First-principles data

DFT (r2SCAN) predicts that the (1-20) face of lithium niobium oxide (Li6Nb2O7) in P-1, no. 2 (Li termination above Li4Nb2O7, from the bulk band edges) has an electron affinity of 2.05 eV.
hybrid DFT (HSE06) predicts that a Si-on-La substitution next to a Zr-on-La substitution in A-lanthanum sesquioxide (remark: the host may rearrange around Si_La–Zr_La(-2)) has a metastable E(−1/−2) - E_VBM of 4.68 eV and a metastable E_CBM - E(−1/−2) of 0.63 eV.
DFT (r2SCAN) predicts that the (011) face of Ta3W intermetallic in Immm, no. 71 (half a plane of Ta termination above Ta and W) has a Δz of surface Ta (positive away from the slab center) of -0.27 Å.
DD-RSH-CAM predicts that a Si-on-Ga substitution in CdGaSbS in R3m, no. 160 has an E(+1/0) - E_VBM of 1.00 eV and a donor ionization energy (+1/0) of 0.01 eV.